Compound  Symmetry  Case  Theory  Remark  Result  experiment
TiS2  I4/m  -  DFT (LDA)  -  calculated largest energy gap near the Fermi level 0.255 eV; calculated energy gap between occupied and unoccupied states 0.255 eV  TiS2 (C6, P-3m1): optical gap 0.7 eV (298 K, Ti1+xS2, x near 0)
MgGeP2  I-42d  Cl substituting for P, 1 in 16  HSEsol  -  calculated largest energy gap near the Fermi level 1.082 eV; calculated energy gap between occupied and unoccupied states 1.082 eV  undoped MgGeP2 (sphalerite, F-43m): band gap 2.0 eV
RaSr3S4  Cmmm  -  DFT-HSE06  -  calculated largest energy gap near the Fermi level 3.330 eV; calculated energy gap between occupied and unoccupied states 3.330 eV  -
Ag6SiSO8  I41/amd  Zn substituting for Ag (4-fold site), 1 in 12  MVS  -  calculated largest energy gap near the Fermi level 0.815 eV; calculated energy gap between occupied and unoccupied states 0.000 eV  -
MgZn3S3Te  Pm  neutral Zn vacancy (site 2 of 3), 32-atom cell  DFT-PBEsol  -  calculated largest energy gap near the Fermi level 1.465 eV; calculated energy gap between occupied and unoccupied states 0.000 eV  -
InAs  P42/mnm  neutral hydrogen interstitial, cell size N_atoms = 32  DFT-HSE06  -  calculated largest energy gap near the Fermi level 0.422 eV; calculated energy gap between occupied and unoccupied states 0.000 eV  undoped InAs (sphalerite, F-43m): band gap 0.36 eV (at Γ)
Mg2CdZnO4  I-42m  cadmium-site copper, 1 out of 8  HSEsol  doubtful  calculated largest energy gap near the Fermi level 2.716 eV  -
ZrSn3S7Se  P3m1  neutral tin vacancy (site 2 of 3), cell size N_atoms = 36  HSE06+D3(BJ)  doubtful  calculated largest energy gap near the Fermi level 0.548 eV  -
Cs2ZrO3  Cmcm  neutral oxygen vacancy (6-fold site), cell size N_atoms = 36  DFT-HSE06  -  calculated largest energy gap near the Fermi level 3.734 eV; calculated energy gap between occupied and unoccupied states 1.737 eV  -
GaNbO4  I-4  gallium-site magnesium, 1 out of 4  DD-RSH-CAM  -  calculated largest energy gap near the Fermi level 6.502 eV; calculated energy gap between occupied and unoccupied states 1.714 eV; total spin moment per cell 1 Bohr magnetons; largest atomic spin magnetic moment 0.250 Bohr magnetons  -
CdZn2Te3  P3m1  neutral Zn vacancy (site 4 of 4), 36-atom cell  r2SCAN+rVV10  doubtful: the moment doesn't fit the electron count, so bands are partly filled on this k-mesh  calculated largest energy gap near the Fermi level 1.180 eV; calculated energy gap between occupied and unoccupied states 0.000 eV  -
KNaRu2O6  C2/c  sodium-site lithium, Li doping level: 25%  SOGGA  not the ground state; doubtful: the moment doesn't fit the electron count, so bands are partly filled on this k-mesh  calculated largest energy gap near the Fermi level 0.462 eV; calculated energy gap between occupied and unoccupied states 0.025 eV  -
CuHg2AlS4  I-4  mercury-site gold (site 2 of 2), 1 out of 10  B3PW91  doubtful  calculated largest energy gap near the Fermi level 0.701 eV  -
BaMg2Sb2  C2/c  antimony-site arsenic, 1 out of 16  DFT-PBEsol  -  calculated largest energy gap near the Fermi level 1.095 eV; calculated energy gap between occupied and unoccupied states 1.095 eV  -
δ′-SrSiO3  -  silicon-site gallium (site 1 of 2), 1 out of 8  r2SCAN+D4  -  calculated largest energy gap near the Fermi level 4.871 eV; calculated energy gap between occupied and unoccupied states 0.289 eV  -
CaTi2O4-type MgAl2O4  -  -  DD-RSH-CAM  -  calculated largest energy gap near the Fermi level 9.382 eV; calculated energy gap between occupied and unoccupied states 9.382 eV  -
ZnBiInS4  Imma  neutral S vacancy (next to 1 Bi, 2 In and 1 Zn), 28-atom cell  DFT-HSE06  -  calculated largest energy gap near the Fermi level 1.707 eV; calculated energy gap between occupied and unoccupied states 1.707 eV  -
Cu2BiInSe4  I-42m  bismuth-site antimony, 1 out of 4  mBEEF  -  calculated largest energy gap near the Fermi level 0.686 eV; calculated energy gap between occupied and unoccupied states 0.686 eV  -
CdAl2SnO6  R3  neutral aluminum-on-tin antisite defect, cell size N_atoms = 40  DFT-PBEsol  -  calculated largest energy gap near the Fermi level 2.319 eV; calculated energy gap between occupied and unoccupied states 0.000 eV  -
Cu2ZnSiS4  Pc  Br substituting for S (site 2 of 4), 1 in 16  vdW-DF2  doubtful  calculated largest energy gap near the Fermi level 0.808 eV  undoped Cu2ZnSiS4 (orthorhombic, wurtzite-derived, Pmn21): band gap 3.04 eV
Ba2Si  Pnma  -  r2SCAN0+SOC  -  calculated largest energy gap near the Fermi level 1.048 eV; calculated energy gap between occupied and unoccupied states 1.048 eV  -
ScCr2AlS6  R3  aluminum-site cadmium, 1 out of 4  TPSSh  -  calculated largest energy gap near the Fermi level 0.933 eV; total spin moment per cell 23 Bohr magnetons; largest atomic spin magnetic moment 2.998 Bohr magnetons  -
PtCuPS2  Cmc21  neutral sulfur vacancy (next to 2 Cu and 2 Pt), cell size N_atoms = 30  DFT-HSE06  -  calculated largest energy gap near the Fermi level 0.357 eV; calculated energy gap between occupied and unoccupied states 0.357 eV  -
Ca3MnNiO6  R-3c  -  EV93  not the ground state  calculated largest energy gap near the Fermi level 1.401 eV; calculated energy gap between occupied and unoccupied states 1.401 eV  -